At the r²SCAN level, GeMgP2 (I-42d) (external pressure of 6 GPa) shows a V/N of 20.5 Å³ per atom.
At the HSE level, CoTa8 (I4/mmm) shows a density of electronic states g(E) within roughly 0.2 eV on either side of the Fermi level of 0.694 states/eV per atom.